m-HfO2, iridium on the hafnium site (Ir_Hf), charge -2, spin 1/2, about C1 symmetry, nucleus: Hf with 7 O at 2.04 to 2.30 Å, 3.59 Å from the atom with the most spin / HSE06 hybrid DFT (remark: hardly checked against measurements for such a metal; this charge is never the stable one; the isotropic part lacks core polarization) / isotropic hyperfine coupling constant of ¹⁷⁷Hf 18.6 MHz / axial part (A∥ − A_iso)/2 of the ¹⁷⁷Hf hyperfine tensor 1.27 MHz